ordered MgTe0.25S0.75 [Cm, No. 8] was studied in GGA-PBEsol, where its shear modulus (Hill average) equals 15.08 GPa, its Young's modulus (Hill average) equals 41.10 GPa, its highest zone-centre vibration of the computed cell equals 342.8 cm⁻¹, its energy of mixing from MgTe and MgS in the P63mc structure equals 44.04 meV/atom, its Poisson's ratio (Hill average) equals 0.363 and its longitudinal speed of sound in a polycrystal equals 5.115 km/s.
Ni3Au2In2 [R-3m, No. 166] was studied in MACE-MPA-0 (machine-learned potential), where its shear modulus (Hill average) equals 25.63 GPa, its Young's modulus (Hill average) equals 71.48 GPa, its elastic constant C11 equals 166.9 GPa, its elastic constant C12 equals 119.2 GPa, its elastic constant C13 equals 73.00 GPa and its elastic constant C33 equals 161.3 GPa.
Within SevenNet-0 (machine-learned potential), BaMn2C2 [I4/mmm, No. 139] is found to have a shear modulus (Hill average) of 30.30 GPa, a Young's modulus (Hill average) of 79.64 GPa, an elastic constant C11 of 143.5 GPa, an elastic constant C12 of 23.78 GPa, an elastic constant C13 of 36.97 GPa and an elastic constant C33 of 164.4 GPa.
Within rVV10, Sn2BiSb3Te8 [R3m] is found to have a shear modulus (Hill average) of 21.65 GPa, a Young's modulus (Hill average) of 54.07 GPa, an elastic constant C11 of 71.16 GPa, an elastic constant C12 of 18.57 GPa and an elastic constant C13 of 25.20 GPa.
Within WC, ordered Zn0.5Cd0.5SnSb2 [I-4, No. 82] is found to have a shear modulus (Hill average) of 19.44 GPa, a Young's modulus (Hill average) of 50.86 GPa, a highest zone-centre vibration of the computed cell of 190.9 cm⁻¹, an energy of mixing from ZnSnSb2 and CdSnSb2 in the I-42d structure of 2.270 meV/atom, a Poisson's ratio (Hill average) of 0.308 and a longitudinal speed of sound in a polycrystal of 3.533 km/s.
Within optPBE-vdW, AgAlTeSe [I212121, No. 24] is found to have a shear modulus (Hill average) of 14.93 GPa, a Young's modulus (Hill average) of 40.34 GPa, a highest zone-centre vibration of the computed cell of 357.6 cm⁻¹, an energy of mixing from AgAlSe2 and AgAlTe2 in the P-4m2 structure of 6.676 meV/atom, a Poisson's ratio (Hill average) of 0.351 and a longitudinal speed of sound in a polycrystal of 3.618 km/s.
Within MACE-MPA-0 (machine-learned potential), KAgReBr6 [P312, No. 149] is found to have a shear modulus (Hill average) of 3.33 GPa, a Young's modulus (Hill average) of 9.08 GPa, an elastic constant C11 of 23.30 GPa, an elastic constant C12 of 14.62 GPa, an elastic constant C13 of 6.69 GPa and an elastic constant C33 of 11.03 GPa.
CuBi3O6 [P2/m, No. 10] was studied in GGA-PBEsol, where its shear modulus (Hill average) equals 35.57 GPa, its Young's modulus (Hill average) equals 94.97 GPa, its Poisson's ratio (Hill average) equals 0.335, its longitudinal speed of sound in a polycrystal equals 3.969 km/s and its transverse speed of sound in a polycrystal equals 1.977 km/s.
Within MACE-MPA-0 (machine-learned potential), Cs2SrPb2Se4 [C2/m] is found to have a shear modulus (Hill average) of 6.58 GPa, a Young's modulus (Hill average) of 16.90 GPa, a Poisson's ratio (Hill average) of 0.283, a longitudinal speed of sound in a polycrystal of 2.060 km/s, a transverse speed of sound in a polycrystal of 1.133 km/s and an elastic Debye temperature of 110.9 K.
Within PET-MAD-S 1.6 (machine-learned potential), In6Ga2PNAs6 [P1, No. 1] is found to have a shear modulus (Hill average) of 31.46 GPa, a Young's modulus (Hill average) of 81.05 GPa, a highest zone-centre vibration of the computed cell of 466.8 cm⁻¹, an energy of mixing from In3GaNAs3 and In3GaPAs3 in the Cm structure of 6.593 meV/atom, a Poisson's ratio (Hill average) of 0.288 and a Vickers hardness (empirical estimate) of 4.751 GPa.
Ga6As5N [P31m, No. 157] was studied in r²SCAN, where its shear modulus (Hill average) equals 52.68 GPa, its Young's modulus (Hill average) equals 130.6 GPa, its energy of mixing from GaN and GaAs in the P63mc structure equals 90.67 meV/atom, its Poisson's ratio (Hill average) equals 0.240, its Vickers hardness (empirical estimate) equals 7.955 GPa and its longitudinal speed of sound in a polycrystal equals 5.305 km/s.
CrNi5 [P4/mmm, No. 123] was studied in MEAM (force field), where its shear modulus (Hill average) equals 82.16 GPa, its Young's modulus (Hill average) equals 214.8 GPa, its elastic constant C11 equals 324.6 GPa, its elastic constant C12 equals 79.86 GPa, its elastic constant C13 equals 153.1 GPa and its elastic constant C33 equals 246.4 GPa.
MgZrPdCu [F-43m, No. 216] was studied in EAM (force field), where its shear modulus (Hill average) equals 34.85 GPa, its Young's modulus (Hill average) equals 94.91 GPa, its elastic constant C11 equals 134.1 GPa, its elastic constant C12 equals 104.6 GPa, its elastic constant C44 equals 61.22 GPa and its Poisson's ratio (Hill average) equals 0.362.
Ni2Cu13 [P-1] was studied in PET-OMat-S (machine-learned potential), where its shear modulus (Hill average) equals 55.44 GPa, its Young's modulus (Hill average) equals 148.3 GPa, its Poisson's ratio (Hill average) equals 0.337, its longitudinal speed of sound in a polycrystal equals 5.012 km/s, its transverse speed of sound in a polycrystal equals 2.483 km/s and its elastic Debye temperature equals 366.4 K.
Within MEAM (force field), Ni7Al3 [C2/m, No. 12] is found to have a shear modulus (Hill average) of 82.70 GPa, a Young's modulus (Hill average) of 214.0 GPa, a Poisson's ratio (Hill average) of 0.294, a longitudinal speed of sound in a polycrystal of 6.322 km/s, a transverse speed of sound in a polycrystal of 3.417 km/s and an elastic Debye temperature of 502.6 K.
Ca8BiSbTe4Br2 [C222, No. 21] was studied in PET-MAD-S 1.6+D3(BJ) (machine-learned potential), where its shear modulus (Hill average) equals 25.11 GPa, its Young's modulus (Hill average) equals 61.40 GPa, its highest zone-centre vibration of the computed cell equals 234.4 cm⁻¹, its energy of mixing from Ca4BiTe2Br and Ca4SbTe2Br in the Cccm structure equals 0.736 meV/atom, its Poisson's ratio (Hill average) equals 0.223 and its longitudinal speed of sound in a polycrystal equals 4.008 km/s.
Within r²SCAN, ScGa11Ge6O30 [P1] is found to have a shear modulus (Hill average) of 68.74 GPa, a Young's modulus (Hill average) of 182.3 GPa, an energy of mixing from Sc2GeO5 and Ga2GeO5 in the C2/c structure of 7.837 meV/atom, a Poisson's ratio (Hill average) of 0.326, a longitudinal speed of sound in a polycrystal of 7.046 km/s and a transverse speed of sound in a polycrystal of 3.582 km/s.
Within rVV10, Ge2Bi2S2Te3 [R3m] is found to have a shear modulus (Hill average) of 15.20 GPa, a Young's modulus (Hill average) of 39.71 GPa, an elastic constant C11 of 63.05 GPa and an elastic constant C12 of 29.96 GPa.
MoPt2SiGe2 [Pmc21, No. 26] was studied in PET-OMAD-S (machine-learned potential), where its shear modulus (Hill average) equals 80.80 GPa, its Young's modulus (Hill average) equals 211.2 GPa, its Poisson's ratio (Hill average) equals 0.307, its longitudinal speed of sound in a polycrystal equals 4.933 km/s, its transverse speed of sound in a polycrystal equals 2.604 km/s and its elastic Debye temperature equals 349.0 K.
Within PET-OMat-S (machine-learned potential), AuGeP2 [I-42d, No. 122] is found to have a shear modulus (Hill average) of 24.68 GPa, a Young's modulus (Hill average) of 67.01 GPa, an elastic constant C11 of 97.55 GPa, an elastic constant C12 of 75.14 GPa, an elastic constant C13 of 66.39 GPa and an elastic constant C33 of 95.30 GPa.
Nb2Co5Ir [I4/mmm, No. 139] was studied in PET-OMat-S (machine-learned potential), where its shear modulus (Hill average) equals 125.3 GPa, its Young's modulus (Hill average) equals 316.2 GPa, its highest zone-centre vibration of the computed cell equals 258.9 cm⁻¹, its energy of mixing from NbIr3 and NbCo3 in the Pm-3m structure equals 6.689 meV/atom, its Poisson's ratio (Hill average) equals 0.262 and its longitudinal speed of sound in a polycrystal equals 5.954 km/s.
KSeO4 [P-1, No. 2] was studied in r²SCAN, where its shear modulus (Hill average) equals 10.02 GPa, its Young's modulus (Hill average) equals 25.51 GPa, its Poisson's ratio (Hill average) equals 0.272, its longitudinal speed of sound in a polycrystal equals 3.290 km/s, its transverse speed of sound in a polycrystal equals 1.840 km/s and its elastic Debye temperature equals 237.1 K.
Within PET-OMAD-S (machine-learned potential), Zn6Te5S [P31m] is found to have a shear modulus (Hill average) of 24.02 GPa, a Young's modulus (Hill average) of 62.48 GPa, a highest zone-centre vibration of the computed cell of 290.7 cm⁻¹, an energy of mixing from ZnTe and ZnS in the P63mc structure of 19.28 meV/atom, a Poisson's ratio (Hill average) of 0.301 and a longitudinal speed of sound in a polycrystal of 3.887 km/s.
Co2Ag [P-3m1, No. 164] was studied in EAM (force field), where its shear modulus (Hill average) equals 50.24 GPa, its Young's modulus (Hill average) equals 135.6 GPa, its elastic constant C11 equals 217.7 GPa, its elastic constant C12 equals 127.7 GPa, its elastic constant C13 equals 101.8 GPa and its elastic constant C33 equals 252.3 GPa.
Within MACE-MPA-0 (machine-learned potential), Co8AlB3 [P422, No. 89] is found to have a shear modulus (Hill average) of 87.56 GPa, a Young's modulus (Hill average) of 232.0 GPa, a highest zone-centre vibration of the computed cell of 653.6 cm⁻¹, an energy of mixing from Co2B and Co2Al in the I4/mcm structure of 54.49 meV/atom, a Poisson's ratio (Hill average) of 0.325 and a longitudinal speed of sound in a polycrystal of 6.605 km/s.
Ta4CoRu7Al4 [P-43m, No. 215] was studied in PET-OMat-S (machine-learned potential), where its shear modulus (Hill average) equals 115.5 GPa, its Young's modulus (Hill average) equals 296.1 GPa, its highest zone-centre vibration of the computed cell equals 351.7 cm⁻¹, its energy of mixing from TaCo2Al and TaRu2Al in the Fm-3m structure equals 13.82 meV/atom, its Poisson's ratio (Hill average) equals 0.281 and its longitudinal speed of sound in a polycrystal equals 5.784 km/s.
Mn4Fe2PtNi3 [P4mm] was studied in PET-OMat-S (machine-learned potential), where its shear modulus (Hill average) equals 51.21 GPa, its Young's modulus (Hill average) equals 140.2 GPa, its elastic constant C11 equals 223.2 GPa, its elastic constant C12 equals 156.1 GPa, its elastic constant C13 equals 170.9 GPa and its elastic constant C33 equals 179.2 GPa.
SrZnO2 [R-3m, No. 166] was studied in MACE-MPA-0+D3(BJ) (machine-learned potential), where its shear modulus (Hill average) equals 10.02 GPa, its Young's modulus (Hill average) equals 28.57 GPa, its elastic constant C11 equals 82.04 GPa, its elastic constant C12 equals 38.21 GPa, its elastic constant C13 equals 47.55 GPa and its elastic constant C33 equals 180.7 GPa.
Within MACE-MPA-0 (machine-learned potential), ZrPd3Hg4 [I4/mmm] is found to have a shear modulus (Hill average) of 23.99 GPa, a Young's modulus (Hill average) of 66.59 GPa, a highest zone-centre vibration of the computed cell of 176.7 cm⁻¹, a Poisson's ratio (Hill average) of 0.388, a longitudinal speed of sound in a polycrystal of 3.159 km/s and a transverse speed of sound in a polycrystal of 1.352 km/s.
Within PET-OMat-S (machine-learned potential), Ir4CuPd3 [C222, No. 21] is found to have a shear modulus (Hill average) of 99.33 GPa, a Young's modulus (Hill average) of 263.7 GPa, a highest zone-centre vibration of the computed cell of 236.6 cm⁻¹, an energy of mixing from IrCu and IrPd in the I41/amd structure of -11.06 meV/atom, a Poisson's ratio (Hill average) of 0.328 and a longitudinal speed of sound in a polycrystal of 4.832 km/s.
Within GGA-PBEsol, ordered Mg0.25Cd0.625Hg0.125Te [Cm, No. 8] is found to have a shear modulus (Hill average) of 13.40 GPa, a Young's modulus (Hill average) of 36.15 GPa and a Poisson's ratio (Hill average) of 0.349.
AgAsO3 [C2/m, No. 12] was studied in MACE-MPA-0 (machine-learned potential), where its shear modulus (Hill average) equals 29.89 GPa, its Young's modulus (Hill average) equals 81.73 GPa, its Poisson's ratio (Hill average) equals 0.367, its longitudinal speed of sound in a polycrystal equals 4.908 km/s, its transverse speed of sound in a polycrystal equals 2.247 km/s and its elastic Debye temperature equals 321.1 K.